According to DFT-PBEsol, the (001) surface of Zr2TiN [Immm] has a surface energy of 1.90 J/m².
According to r2SCAN+rVV10, the (111) surface of Al<sub>16</sub>Ru<sub>7</sub>Zr<sub>6</sub> [Fm-3m, cubic] has a surface energy of 2.17 J/m².
At the r2SCAN+rVV10 level, the (112) surface of MgZnSe2 [P-4m2] shows a surface energy of 0.58 J/m².
At the r2SCAN+rVV10 level, the (-111) surface of Hg<sub>7</sub>In<sub>32</sub>MoSe<sub>24</sub> [P1, triclinic] shows a surface energy of 0.42 J/m².
According to DFT (r2SCAN), the (311) surface of Gd<sub>3</sub>InSi [Cmmm, orthorhombic] has a surface energy of 1.07 J/m².
According to DFT (r2SCAN), the (100) surface of As<sub>12</sub>Be<sub>8</sub>CP<sub>4</sub>Sn<sub>7</sub> [P1, triclinic] (remark: may be polar) has a surface energy of 0.84 J/m².
At the DFT (r2SCAN) level, the (10-10) surface of Ga<sub>3</sub>Ni<sub>4</sub>Y<sub>2</sub> [R-3m, rhombohedral] (no spin) shows a surface energy of 1.30 J/m².
According to r2SCAN+rVV10, the (101) surface of AuCu<sub>16</sub>Hg<sub>8</sub>S<sub>8</sub>Si<sub>7</sub>Te<sub>24</sub> [P1, triclinic] has a surface energy of 0.47 J/m².
At the DFT (LDA) level, the (100) surface of Ba<sub>3</sub>Ge<sub>5</sub> [Cmcm, orthorhombic] shows a surface energy of 0.73 J/m².
According to DFT (r2SCAN), the (102) surface of ordered Hg<sub>0.5</sub>Zn<sub>0.5</sub>Se [I-42d, tetragonal] has a surface energy of 0.29 J/m².
At the DFT (r2SCAN) level, the (10-10) surface of C<sub>4</sub>Ga<sub>4</sub>Ge [P6<sub>3</sub>mc, hexagonal] shows a surface energy of 1.54 J/m².
According to DFT (r2SCAN), the (101) surface of Te<sub>4</sub>Zr [I4<sub>1</sub>/a, tetragonal] has a surface energy of 0.17 J/m².
At the DFT (r2SCAN) level, the (01-12) surface of N<sub>3</sub>YZr<sub>2</sub> [P-3m1, trigonal] shows a surface energy of 1.45 J/m².
According to r2SCAN+U+rVV10, the (11-1) surface of ZrVO4 [P2/c] has a surface energy of 1.25 J/m².
According to DFT (r2SCAN), the (30-31) surface of PbTi<sub>3</sub> [P6<sub>3</sub>/mmc, hexagonal] has a surface energy of 1.43 J/m².
At the DFT (r2SCAN) level, the (110) surface of Sc3SiN [P4/mbm] shows a surface energy of 1.32 J/m².
At the DFT (r2SCAN) level, the (001) surface of AlLiO<sub>4</sub>Ti [Imma, orthorhombic] shows a surface energy of 1.29 J/m².
According to DFT (r2SCAN), the (103) surface of MoTi<sub>2</sub>Zn [P4/mmm, tetragonal] has a surface energy of 2.17 J/m².
At the DFT (LDA) level, the (116) surface of ScRh4In3 [I4/mmm] shows a surface energy of 1.75 J/m².
According to DFT (r2SCAN), the (0001) surface of Pt3Be2 [P-3m1] has a surface energy of 2.17 J/m².
According to DFT (r2SCAN), the (111) surface of Nb<sub>6</sub>PdRu [Pm-3, cubic] has a surface energy of 2.65 J/m².
According to DFT (r2SCAN), the (01-11) surface of Al<sub>2</sub>C<sub>2</sub>Hf<sub>3</sub>Ta [P3m1, trigonal] has a surface energy of 2.23 J/m².
At the DFT (r2SCAN) level, the (10-2) surface of LaSb3S6 [P21/m] shows a surface energy of 0.15 J/m².
At the DFT (r2SCAN) level, the (211) surface of FeB-type HfSi shows a surface energy of 1.86 J/m².
According to DFT (r2SCAN), the (010) surface of O<sub>2</sub>Ta [P2<sub>1</sub>/c, monoclinic] has a surface energy of 1.33 J/m².
According to DFT (r2SCAN), the (100) surface of ZnAl3 [Pm-3m] has a surface energy of 1.01 J/m².
At the r2SCAN+rVV10 level, the (10-14) surface of Al<sub>3</sub>NiZr<sub>2</sub> [R-3m, rhombohedral] shows a surface energy of 2.24 J/m².
At the r2SCAN+rVV10 level, the (10-10) surface of Pt<sub>3</sub>Te<sub>8</sub> [R-3, rhombohedral] shows a surface energy of 0.45 J/m².
According to DFT (r2SCAN), the (211) surface of L12 AlZr<sub>3</sub> has a surface energy of 1.94 J/m².
According to r2SCAN+rVV10, the (103) surface of Ag<sub>3</sub>BiSe<sub>4</sub> [I-42m, tetragonal] (remark: perhaps lowered by a distortion) has a surface energy of 0.33 J/m².
According to r2SCAN+rVV10, the (211) surface of BrCu<sub>2</sub>S [I-42d, tetragonal] has a surface energy of 0.55 J/m².
According to DFT (r2SCAN), the (10-10) surface of BaBe<sub>2</sub>O<sub>4</sub>Zn [P-62c, hexagonal] has a surface energy of 1.06 J/m².